According to r2SCAN, Y3ScS6 (Pnnm) has a theoretical bandgap energy of 0.9 eV.

At the r2SCAN level, Cs3LiP2O7 (C2221) shows a 5p-projected electron count per Cs site in the occupied bands of 5.9, a Cs 5p-band center vs. VBM (occupied states) of -6.63 eV, a 3p-projected electron count per P site in the occupied bands of 1.1, a P 3p-band center vs. VBM (occupied states) of -4.76 eV, a 2p-projected electron count per O site in the occupied bands of 5.1 and an O 2p-band center vs. VBM (occupied states) of -2.32 eV.

According to r²SCAN+rVV10, monoclinic Sr-Bi compound SrBi2 (P21/m) has a nearest-neighbour Bi–Bi distance of 3.11 Å and a minimum strontium–bismuth bond distance d_min of 3.45 Å.

At the r2SCAN level, monoclinic calcium manganese silicide Ca2MnSi2 (C2/m) shows a nearest-neighbour Si–Si distance of 2.48 Å, a minimum manganese–silicon bond distance d_min of 2.52 Å and a minimum calcium–silicon bond distance d_min of 3.05 Å.

According to r²SCAN+rVV10, monoclinic potassium scandium chloride K3ScCl6 (P21/c) has a c-axis hole mass mh,c of 2.8 m₀ and a b-axis hole mass mh,b of 6.5 m₀.

According to r²SCAN+U+rVV10, tetragonal copper ruthenium oxide CuRuO4 (I41/a) has an ε1 at 633 nm of 8.7 and an imaginary part of the dielectric constant at a wavelength of 633 nm of 11.

According to r2SCAN, monoclinic Sr2Cu(PO4)2 (C2/m) has an elastic stiffness C11 of 134 GPa, an elastic stiffness C12 of 50.3 GPa, an elastic stiffness C13 of 41.9 GPa, an elastic stiffness C22 of 198 GPa, an elastic stiffness C23 of 28.8 GPa and an elastic stiffness C33 of 110 GPa.

According to r2SCAN, NiRh2Ga3 (P4/mmm) (remark: metallic, and in good metals electrons carry most of the heat) has an electronic thermal conductivity κe at 300 K estimated using the Wiedemann-Franz law of 30 W m-1 K-1, a Pugh ratio (K/G) of 3.35, a compressional wave velocity of 5.24 km s⁻¹, a transverse acoustic velocity of 2.42 km s⁻¹, a Debye-averaged speed of sound of 2.73 km s⁻¹, a Debye characteristic temperature of 345 K and a minimum lattice thermal conductivity κ_min of 1.0 W m-1 K-1.

According to r²SCAN+rVV10, tetragonal ytterbium aluminum chloride YbAl2Cl8 (I41/acd) has a K0 of 16 GPa.

At the r2SCAN level, FeCoIr4 (Cmc21) shows a ΔHf of 0.0 eV atom⁻¹.

At the r²SCAN+rVV10 level, monoclinic strontium aluminum telluride Sr2AlTe4 (P21/m) shows a 3p-projected electron count per Al site in the occupied bands of 2.0, a 5s-projected electron count per Te site in the occupied bands of 1.8, a normalized first moment of the occupied Te 5s projected density of states about EF of -11.14 eV, a 5p-projected electron count per Te site in the occupied bands of 4.8 and a normalized first moment of the occupied Te 5p projected density of states about EF of -2.55 eV.

According to r²SCAN+U, monoclinic cesium strontium neptunium oxide CsSrNp2O7 (C2/m) has a ΔE_hull of 79 meV atom⁻¹ and a mass density of 6.74 g/cm3.